Calculated properties

compound  space group  method  result
tetragonal Co3Fe2Mn  P4/mmm, tetragonal  r²SCAN  max. atomic moment 3.34 μ_B; saturation magnetization 2.37 T; magnitude of the spin polarization at the Fermi level 80 %; energy gain of the FM state over the most stable alternative spin configuration 183 meV per magnetic atom
cubic Co21Mn2B6  Fm-3m, cubic  r²SCAN  max. atomic moment 3.46 μ_B; saturation magnetization 1.50 T; magnitude of the spin polarization at the Fermi level 49 %; energy gain of the FM state over the most stable alternative spin configuration 22 meV per magnetic atom
NiAlW2O8  P2  r²SCAN+U  max. atomic moment 1.70 μ_B; saturation magnetization 0.09 T; energy gain of the FM state over the most stable alternative spin configuration 1 meV per magnetic atom
Co8H  R-3m  r²SCAN  max. atomic moment 1.97 μ_B; saturation magnetization 0.00 T; magnitude of the spin polarization at the Fermi level 0.00 %; energy gain of the FM state over the most stable alternative spin configuration -12 meV per magnetic atom
tetragonal CrBaN2  I-42d, tetragonal  r²SCAN  max. atomic moment 1.64 μ_B; saturation magnetization 0.37 T; magnitude of the spin polarization at the Fermi level 100 %; energy gain of the FM state over the most stable alternative spin configuration 44 meV per magnetic atom
hexagonal TlCdLa  P63/mmc, hexagonal  r²SCAN  max. atomic moment 0.15 μ_B; saturation magnetization 0.04 T; magnitude of the spin polarization at the Fermi level 23 %; energy gain of the FM state over the most stable alternative spin configuration 6 meV per magnetic atom
orthorhombic Al5Mn6Ti  Immm, orthorhombic  r²SCAN  max. atomic moment 3.37 μ_B; saturation magnetization 1.24 T; magnitude of the spin polarization at the Fermi level 33 %; energy gain of the FM state over the most stable alternative spin configuration 40 meV per magnetic atom
rhombohedral NiAg6F12  R-3, rhombohedral  r²SCAN  max. atomic moment 1.30 μ_B; saturation magnetization 0.09 T; magnitude of the spin polarization at the Fermi level 100 %; energy gain of the FM state over the most stable alternative spin configuration 62 meV per magnetic atom